Simulation summary

Task: estimate the PBEsol result for pseudomorphic Pt on Hf(0001) (remark: the same calculation in r2SCAN+rVV10 missed its lab check on wetting; the program warned about an electronic state).
Answer: adsorption energy per atom of the first monolayer, free-atom reference (positive = exothermic) 7.61 eV

Q: What does r2SCAN+rVV10 give for a polar o-phase (Pca21) HfO₂ (111) film with 4 layers of metal ions and vacuum on both sides (polar axis c, bare) (remark: not checked against measurements; includes the effect of the field from its faces' net charge)?
A: The slab energy in excess of the bulk crystal divided by the total area of both surfaces is 1.723 J m-2 and the energy above the bulk monoclinic (P21/c) polymorph is 648.6 meV per cation.

Q: What does ωB97M-V//ωB97X-D3(BJ) give for the gas-phase dissociative electron attachment e⁻ + tBu → Me2C=CH2 + H⁻ (parent molecule: tert-butyl radical) (remark: not checked against measurements)?
A: The 0 K thermochemical limit for the reaction is 0.76 eV.

Q: What does r2SCAN+rVV10 give for a single HCl molecule on a free-standing nanoporous h-BN monolayer (one N and its three nearest neighbours removed, 6 pore-edge atoms substituted by O)?
A: The zero-point energy correction at the permeation transition state relative to the free gas is 0.074 eV.